DFT results

face-centered cubic Sn by LAK (remark: doubtful) => avg. Fermi velocity v_F 15.23 10⁵ m/s
FePd (#166) by r2SCAN+rVV10 => near-Fermi-level density of states (DOS, window half-width ≈ 0.2 eV) 0.852 states/eV per atom, avg. Fermi velocity v_F 3.970 10⁵ m/s, spin polarization near E_F -68.28 %, largest atomic spin magnetic moment 3.157 μB [experiment: FePd (CuAu (L1_0) type, ordered, P4/mmm): ordered moment 2.9 μB (for Fe, extrapolated to 0 K, neutron diffraction and magnetization)]
TiSi2O6 (#5) by r²SCAN => min. Ti–1NN distance 1.807 Å, largest Ti–ligand distance in the first coordination shell 1.810 Å
BeMg3O4 (#156) by MACE-MPA-0+D3(BJ) (machine-learned potential) => lowest zone-centre optic mode frequency (negative when imaginary) 103.9 cm^-1
Ge13C3 (#8) by PET-OMat-S (machine-learned potential) => bulk modulus 73 GPa
SiGe (#187) by GW (G0W0 from PBE) => computed E_g 0.8 eV [experiment: Si0.5Ge0.5 (alloy, amorphous): optical gap 1.43 eV (film, hydrogenated a-Si,Ge:H, about 50 at.% Ge, magnetron sputtered, Tauc plot)]
alpha-CsPbI3 by GGA-PBE => ρ 4.547 g/cc, mean nearest-neighbour distance 3.470 Å, a-axis length 6.409 Å, average nearest-neighbor distance at the 2-coordinate I site 3.204 Å [experiment: a = 6.289 Å (cubic perovskite)]
TiMoN2 (#164) by r²SCAN => ρ 7.253 g/cc, mean nearest-neighbour distance 2.138 Å, a-axis length 2.863 Å, unit-cell edge length c 5.542 Å, average nearest-neighbor distance at the 6-coordinate Ti site 2.118 Å
SiO2 (#15) by GGA-PBE => a-axis length 8.951 Å, cell parameter along the b axis 5.000 Å, unit-cell edge length c 8.981 Å, ρ 2.142 g/cc, mean nearest-neighbour distance 1.631 Å, β (conventional cell) 112.0 deg [experiment: SiO2 (amorphous, fused quartz glass): density 2.2 g/cm³ (293 K)]
Cd2SnZnO4 (P4mm) by LDA+U => volume 14 Å3/atom
HfSSe, sheet, +3.2% uniaxial strain along a shortest lattice vector by GGA-PBEsol (remark: without LO-TO splitting) => highest Γ-point phonon frequency 302 cm^-1
InTe, free-standing 2D crystal by r²SCAN => E_vac − E_CBM 3.7 eV
NaY2CuS4 (#63), +0.75% uniaxial deformation along [001] by PBE0 => computed direct gap E_g,dir 2.660 eV
Hf2Zn (#139) by GGA-PBE => volume 20 Å3/atom
CsGeBrI2 (#123) by GGA-PBEsol (remark: doubtful: the gap is so narrow that the bands may be inverted) => CBM effective mass 0.06 m_0
Gd2SiWO8 (#82) by GGA-PBEsol => a-axis length 5.078 Å, unit-cell edge length c 11.04 Å, ρ 7.635 g/cc, mean nearest-neighbour distance 1.835 Å, min. Gd–1NN distance 2.313 Å, largest Gd–ligand distance in the first coordination shell 2.451 Å
GeTiO3 (#99) by SCAN => computed E_g 2.2 eV
BiPb2NbO6 (#123) by GGA-PBEsol => volume 15 Å3/atom
In4Se3S (#187) by PET-OMAD-S+D3(BJ) (machine-learned potential) => G_VRH 17.49 GPa, modulus of elasticity (Hill average) 45.20 GPa, maximum zone-centre vibrational frequency of the computational cell 271.1 cm^-1, energy relative to the P3m1 ordering 0.198 meV/atom, Poisson's ratio from the Hill-averaged bulk and shear moduli 0.292
Ti3Mo3C2N4 (#164) by r²SCAN => volume 10 Å3/atom
PbS2 (#140) by GGA-PBE => volume 24 Å3/atom
cubic Ag2O (Pn-3m), -0.8% biaxial strain in the (110) plane by GGA-PBEsol => lowest zone-centre optic mode frequency (negative when imaginary) 43.34 cm^-1
PtNiSi2 (Pmc21), +1% uniaxial strain along [010] by GGA-PBE => largest Pt–ligand distance in the first coordination shell 2.842 Å, average lateral strain -0.322 %
nevskite (BiSe) by r2SCAN+D4 (remark: doubtful: it includes the strain energy of another functional's geometry) => ΔH_f -0.4 eV/atom [experiment: formation enthalpy -44 kJ/mol, or -0.228 eV/atom (298.15 K, solution calorimetry)]
Zn8S7Te (#156), ε = +2.4% along [11-20], all other strain components zero by GGA-PBEsol => mean nearest-neighbour distance 2.347 Å, min. Zn–1NN distance 2.304 Å, largest Zn–ligand distance in the first coordination shell 2.629 Å
LuTe2 (#129) by GGA-PBEsol => ΔH_f -1.0 eV/atom
Fe7Pt4Ni3 (#6) by GGA-PBE => computed E_g 0.0 eV
Ba3ZrTi2O9 (P4mm), at 5 GPa by GGA-PBEsol (remark: doubtful) => hole effective mass m_h* harmonically averaged over directions 1.235 m_0
Ge3SiO8 (#3), +3% uniaxial deformation along [100] by CHGNet 0.3.0 (machine-learned potential) => strain energy 5.935 meV/atom, uniaxial stress (tension positive) 6.978 GPa
6H-ZnS (P63mc), started as P63mc (form 2) by r²SCAN => ΔH_f -1.0 eV/atom [experiment: ZnS (phase not stated): formation enthalpy -206 kJ/mol (298 K)]
LiLaSn2O6 (#25) by HSE06@PBE => computed E_g 3.5 eV
RbHgF3 (Pm-3m), +3% biaxial strain in the (001) plane by HSE06@PBE => computed direct gap E_g,dir 4.634 eV